First-principles data

With HSE, we obtain for Li3Pu2HfSe6 (C2/m, no. 12) a calculated band gap of 0.00 eV. Calculations on Zn3InAlO6 (R3m) with HSE yield a calculated band gap of 3.11 eV. With HSE, we obtain for CsSrVF6 (Imma, no. 74) a calculated band gap of 3.84 eV. Calculations on CsMnPuCl6 (P312, no. 149) with HSE yield a calculated band gap of 3.60 eV. With HSE, we obtain for Fr2SnI6 (Fm-3m) a calculated band gap of 0.83 eV. Calculations on Ba2MgZn3In4 (P-4m2) with r²SCAN yield a calculated band gap of 0.00 eV. Calculations on Sr3BN3 (P4/mmm, no. 123) with HSE yield a calculated band gap of 1.33 eV. With HSE, we obtain for FrK2Cu3P2 (R-3m, no. 166) a calculated band gap of 1.93 eV. With HSE, we obtain for CuGaTiSe3 (Cmcm, no. 63) a calculated band gap of 0.28 eV. Calculations on HgGaAlTe4 (I-4, no. 82) with HSE yield a calculated band gap of 1.91 eV. Calculations on La6GeN4 (Cmcm) with HSE yield a calculated band gap of 0.00 eV. Calculations on Na4Pu3ZrS8 (R-3m, no. 166) with HSE yield a calculated band gap of 0.11 eV. Calculations on C14H13N3O7 (P-1, no. 2) with HSE yield a calculated band gap of 2.99 eV. Calculations on Cs3Te2S (P-62m) with HSE yield a calculated band gap of 1.37 eV. Calculations on BaMgMnS3 (Cmcm) with HSE yield a calculated band gap of 2.88 eV. With HSE, we obtain for MnIn2SnO6 (R3, no. 146) a calculated band gap of 1.66 eV. Calculations on Rb2CmF6 (P-62m, no. 189) with HSE yield a calculated band gap of 1.90 eV. Calculations on Mn2Th3N6 (I4/mmm, no. 139) with HSE yield a calculated band gap of 0.75 eV. With HSE, we obtain for ScSe5 (Cmcm, no. 63) a calculated band gap of 0.00 eV. Calculations on Y3Mn2Ga9 (Immm, no. 71) with r²SCAN yield a calculated band gap of 0.00 eV. Calculations on SrCu2S2 (I4/mmm) with HSE yield a calculated band gap of 2.13 eV. Calculations on AlTa4Te8 (F-43m) with HSE yield a calculated band gap of 0.00 eV. With HSE, we obtain for Cs3YF6 (I4/mmm, no. 139) a calculated band gap of 7.31 eV. Calculations on Ni2PtCu (I4/mmm, no. 139) with r²SCAN yield a calculated band gap of 0.00 eV.